Calculated properties

GGA-PBE gives Al8As3PBi4 (space group R3m) a heat of formation of -0.14 eV atom⁻¹.

MACE-MPA-0 (machine-learned potential) predicts that Ba3SrO2I4 (space group Cm) has a heat of formation of -2.33 eV atom⁻¹.

PBE+D3(BJ) predicts that an atomically thin sheet of 10H-PbI2 (1 layer) has a heat of formation of -0.86 eV atom⁻¹.

SevenNet-l3i5 (machine-learned potential) gives In4Al4P4SbAs3 (space group Cm) a heat of formation of -0.34 eV atom⁻¹.